Calculated properties

DFT (r2SCAN) predicts that an O atom (bonded to 2 Ga and 1 Zn; 2.57 Å from the defect) at an O vacancy with one H 2.2 Å away (charge -1; as H on metal; the missing O was bonded to 2 Ga and 2 Zn; the metals nearest to the vacant site are Ga at 1.4 Å, Ga at 1.6 Å, Zn at 2.1 Å, Zn at 2.6 Å and Zn at 2.7 Å) in amorphous GaZnO_x (Ga/Zn = 1/1) (remark: not checked against measurements; a learned potential made the glass; metals trap two of the electrons; without the cell's charged background, about 0.2 eV higher per unit of positive charge; with the core hole its sign may differ) has an initial-state O 1s binding energy relative to the average for oxygen in the defect-free film of -0.35 eV and an initial-state contribution to the O 1s binding energy shift, referenced to the same atom with no defect present of -0.37 eV. DFT (r2SCAN) predicts that beryllium selenide [F$\bar{4}$3m, #216] (under uniaxial tension along [100], all other stress components relaxed) has a length of the most stretched Be–Se bond at 27.5% tensile strain of 2.409 angstrom. HSE06-D3(BJ)//r2SCAN+rVV10 gives the reaction Ga(C2H5)3(g) → Ga(C2H5)2* + C2H5* (dissociative adsorption; Ga(C2H5)2 goes to the P atom and C2H5 to the In atom) at two bonded surface atoms (bare In and bare P) on clean InP(111)A-2×2 (1.80 nm² cell) (remark: not checked against measurements) an adsorption energy before reaction, E(adsorbed) − E(separated) of -1.16 eV and a reaction energy ΔE, separated reactants → product of -1.84 eV. DD-r2SCAN predicts that Si on Ge's site next to a vacancy of Ge in diamond-cubic Ge [Fd-3m] (net spin 0 μB at charge 0 and 1 μB at charge -1, in a metastable form at charge -1) (remark: the spin is unsure; the pair isn't bound at some charges; depends on the cell's size) has an ε(−/0) − E$_v$ of 0.20 eV and an E$_c$ − ε(−/0) of 0.50 eV.